According to HSE06, Sm3AuO6 (space group P-1) (remark: 4f moments left out) has a net magnetization of 0.00 Bohr magnetons per atom.
According to r²SCAN, PtGe2 (space group Pnnm) has a minimum directional plasma frequency of 3.87 eV, a plasma frequency maximized over polarization directions of 4.96 eV, a plasma frequency for light polarized along a of 3.93 eV, a b-axis plasma frequency of 4.96 eV, a plasma frequency along the c axis of 3.87 eV and an RMS Fermi velocity vF,rms of 6.07 10⁵ m/s.
According to AMSET without the carriers' screening of phonons (r²SCAN's bands fitted to HSE06's, with spin-orbit coupling), ordered MgTe0.25Se0.5S0.25 (space group Pmn2_1) (temperature: 600, bands: hse06, carriers: holes, doping: 19) has a p-type Seebeck coefficient S (10¹⁹ cm⁻³, 600 K, AMSET) of 520 μV K⁻¹, a maximum p-type power factor at 600 K from AMSET of 2.0 μW/(cm K²), a maximum p-type power factor along the best axis at 600 K from AMSET of 2.8 μW/(cm K²), an AMSET peak σS² along the most favorable axis divided by σS² along the least favorable axis at equal p-type doping and 600 K of 1.8 and a maximum p-type thermoelectric figure of merit at 600 K (assumed κL) of 0.12.
According to r²SCAN, a (0001) slab of Fe2Mo Laves phase has a surface energy per unit area of 2.74 J/m².